{"compound": "tetragonal HfSi3C4", "space_group": "P-4m2", "method": "GGA-PBEsol", "electron band mass [m_0]": 0.38}
{"compound": "orthorhombic RbLiCu2Br4", "space_group": "I222", "method": "HSEsol", "electron band mass [m_0]": 0.46}
{"compound": "monoclinic CsAuTe3", "space_group": "C2/c", "method": "r²SCAN", "electron band mass [m_0]": 0.70}
{"compound": "rhombohedral RbLi2As", "space_group": "R-3m", "method": "MN15-L", "electron band mass [m_0]": 0.25}
{"compound": "KNaAl2Po3Te", "space_group": "C2", "method": "r2SCAN+SOC", "electron band mass [m_0]": 0.32}
{"compound": "tetragonal ordered Cs0.5Rb0.5Au", "space_group": "P4/mmm", "method": "GGA-PBEsol", "electron band mass [m_0]": 0.22}
{"compound": "rhombohedral Mg3ZnS2Te2", "space_group": "R3m", "method": "r²SCAN", "electron band mass [m_0]": 0.23}
{"compound": "BaHfS3", "space_group": "R-3c", "method": "r²SCAN", "electron band mass [m_0]": 0.33}
{"compound": "tetragonal NaLi2F3", "space_group": "I4/mmm", "method": "GGA-PBEsol", "electron band mass [m_0]": 0.64}
{"compound": "tetragonal ordered Ge0.75Si0.25", "space_group": "P-4m2", "system": "external pressure of 2 GPa", "method": "LAK", "remark": "doubtful", "electron band mass [m_0]": 0.14}
{"compound": "tetragonal Ag2CuAsSe4", "space_group": "I-4", "method": "HSE06", "electron band mass [m_0]": 0.08}
{"compound": "Mg2CdZnO4", "space_group": "P-4m2", "method": "HSE06", "electron band mass [m_0]": 0.32}
{"compound": "Sn2Ge2Te5Se3", "space_group": "P1", "method": "HISS", "remark": "doubtful: it relaxed to a cell whose proportions differ from the given one's by over 8%", "electron band mass [m_0]": 0.17}
{"compound": "monoclinic RbLiTl2BrCl3", "space_group": "Pm", "method": "EV93", "electron band mass [m_0]": 0.94}
{"compound": "monoclinic Al3Ga5P3As4Sb", "space_group": "Pm", "method": "GGA-PBEsol", "electron band mass [m_0]": 0.08}
{"compound": "Pb4SSeTe2", "space_group": "R-3m", "method": "v2-sregTM", "electron band mass [m_0]": 0.15}